Computed values

Task: estimate the r2SCAN result for a Ga atom (bonded to 4 O; 3.32 Å from the defect) at an O vacancy with one H 2.5 Å away (charge -1; as H on metal; the missing O was bonded to 1 Ga and 2 Zn; the metals nearest to the vacant site are Ga at 1.6 Å, Zn at 1.7 Å, Zn at 2.2 Å, Ga at 2.9 Å and Ga at 3.3 Å) in amorphous Ga-Zn-O with Ga:Zn = 1:1 (remark: not checked against measurements; a learned potential made the glass; metals trap two of the electrons; without the cell's charged background, about 0.2 eV higher per unit of positive charge; with the core hole its sign may differ).
Answer: Ga 1s binding energy shift in the initial-state approximation, relative to the Ga mean in the pristine film 0.01 eV and initial-state Ga 1s core-level binding energy shift relative to the same atom in the defect-free structure -0.01 eV

Q: What does PBEsol give for the band of the antisymmetric deformation of CH3 bonded to Si (6 modes per cell) at the reacting site after the step SiMe3Cl → SiMe3* + Cl* on HfO2(-111) (monoclinic, clean surface) (1.3 nm² supercell) (remark: not checked against measurements; the product may have lower forms; rough, from few k-points)?
A: The IIR per cell (in-plane, x + y) is 5.1 km/mol.

Task: estimate the result of a mean-field microkinetic model on r²SCAN+rVV10//rev-vdW-DF2 (worse than guessing on published processes) for Mo deposition on an Mo(110) substrate by thermal ALD with sequential exposures to MoO2I2 and then Al(CH3)3 (doses: 10 Pa for 2 s then 100 Pa for 10 s, with 5 s purges) (remark: this model missed its lab check; saturation is unsure, as dense layers rebuild the surface; no growth of Mo, with solid Al2O3 favoured; that may be false, as this functional puts deposition too far uphill).
Answer: net per-cycle Mo growth at 400 °C 0.020 atoms/nm²

Task: estimate the r²SCAN ΔSCF result for a Zn atom (neighbours O at 1.85, 1.87 and 2.02 Å; nearest metal Zn at 2.80 Å; 2.31 Å from the defect) at an O vacancy (charge +2; the missing O was bonded to 1 Ga and 3 Zn; nearest metals Ga at 2.1 Å, Zn at 2.3 Å, Zn at 2.4 Å, Zn at 2.5 Å and Zn at 3.2 Å) in amorphous Ga-Zn-O with Ga:Zn = 1:2 (remark: not checked against measurements; a learned potential made the glass; without the cell's charged background, about 0.2 eV higher per unit of positive charge).
Answer: core-electron binding energy shift ΔCEBE of Zn 2p from the Zn mean in the defect-free film 0.77 eV

Task: estimate the transition-state theory on RPBE with r²SCAN+rVV10's prefactor result for a single Ga adatom on Ru(0001), with a full layer of H in fcc hollows (remark: the same calculation in r2SCAN+rVV10 missed its lab check on barriers; only a scale, as the barrier is under 3 kT).
Answer: adatom hop rate per path along the easy diffusion direction at 25 °C 1.3e+11 s⁻¹, adatom hop rate per path along the easy diffusion direction at 100 °C 2.2e+11 s⁻¹, adatom hop rate per path along the easy diffusion direction at 250 °C 3.8e+11 s⁻¹ and adatom hop rate per path along the easy diffusion direction at 400 °C 5.3e+11 s⁻¹

Q: What does PBEsol on HSE06 geometries give for a Ca–Ca defect pair (CaAl–CaAl) in w-aluminum nitride (charge -1, spin 1/2, about Cs symmetry, nucleus: Al with 4 N at 1.84 to 1.91 Å, 2.99 Å from the atom with the most spin) (remark: the isotropic part lacks core polarization)?
A: The ²⁷Al Fermi contact coupling A_iso is 0.77 MHz and the ²⁷Al dipolar hyperfine coupling b (A∥ = a_iso + 2b) is 0.41 MHz.

Q: What does rev-vdW-DF2//r²SCAN+rVV10 give for the ligand transfer O* + WOF4 → O-WOF3* + F*, which hands F to a top Mg atom (originally bonded to 5 O) on clean MgO(100) slab (surface unit cell of 1.41 nm²) (remark: not checked against measurements)?
A: The E_ads of the reactant prior to reaction (more negative = stronger binding) is -2.41 eV and the reaction energy ΔEr from the isolated reactants to the product is -0.21 eV.

Q: What does ωB97M-V with measured sublimation enthalpies give for the reaction Pt(MeCp)(CH3)3(g) + 10 H2(g) → Pt(s) + 9 CH4(g) (remark: this method missed its lab check)?
A: The reaction enthalpy ΔH at T = 298 K is -9.67 eV.

Task: estimate the r²SCAN+rVV10 result for a shorted capacitor of wurtzite Al0.67Sc0.33N (0001) between Pt(111) electrodes (8 cation planes thick, ordered alloy with zigzag chains of the rarer cation, fcc Pt strained to fit the film, abrupt single-domain model, with Ga in place of all the outermost cations at its top interface, polarized toward the top interface, planes counted from the interface that the polarization points away from) (remark: not checked against measurements).
Answer: out-of-plane polar cation–anion displacement in cation layer 7 0.52 angstrom and out-of-plane polar cation–anion displacement in cation layer 8 0.61 angstrom

Q: What does rev-vdW-DF2 give for a bilayer of GaSe-type Ga2SSe (S-Ga-Ga-Se from the bottom) on HfS2 in AbC CbbC stacking (sites lettered from the bottom, anions in capitals, strained to a common lattice) (remark: not checked against measurements; sensitive to the choice of valence shells)?
A: The energy relative to AbC AccA stacking is 67.09 meV per unit cell and the spacing of the atomic planes bounding the van der Waals gap is 3.603 angstrom.

Task: estimate the r²SCAN+rVV10 result for one triplet O2 molecule in MgSiO3 in non-crystalline form (at one cell's bottleneck, in a ring of 1 Mg, 4 Si and 5 O atoms, centred 1.8 Å from the nearest atom of the undisturbed glass, closest contact O to Mg 2.14 Å, at the transition state) (remark: a learned potential made the glass; the search can miss sites where the gas takes an electron or reacts; a lower path may be missing).
Answer: q_Bader(molecule) -0.22 e, fraction of the free-molecule spin retained on the molecule 0.90, molecular bond length 1.247 angstrom, greatest distance moved by any atom of the glass 0.66 angstrom and distortion energy of the glass matrix 1.12 eV

Task: estimate the HSE06 on r²SCAN geometries result for a Zn atom (bonded to 4 O at 1.92 to 2.24 Å) in amorphous Ga-Zn oxide (Ga:Zn = 5:1) (defect-free, quenched sample 4) (remark: such values missed their lab check; a learned potential made the glass; the sign means little, as η is near 1).
Answer: zinc-67 quadrupolar coupling C_Q -20.9 MHz